cadmium lead tin sulfide Cd₃Pb₂Sn₃S₈ in Pmm2 by PET-OMat-S (machine-learned potential) -> frequency of the highest optical mode at Γ in the computed cell 248.6 1/cm, enthalpy of mixing ΔH_mix from the Pmm2 end members Pb₅Sn₃S₈ and Cd₅Sn₃S₈ 26.99 meV/atom